Computed values

With RPA+ on r2SCAN's orbitals, we obtain for vacancy-mediated nitrogen diffusion on the oxygen sublattice in hafnium dioxide (HfO$_{2}$) (polar orthorhombic, 1+ charge state) (remark: this method missed its lab check) a migration barrier along [0 0 1] of 1.30 eV.
Calculations on $\mathrm{Ag_{i}}$ diffusion in chalcopyrite silver gallium ditelluride (ion charge: 1, path: the easiest) with HSE06 on a learned potential's paths yield a migration energy ΔE$_{m}$ of 0.17 eV.